Calculated properties

Within BLYP, monoclinic Mg3Rh2Zn4 (C2/m) is found to have a DOS near E_F (about ±0.2 eV) of 0.336 states/eV per atom.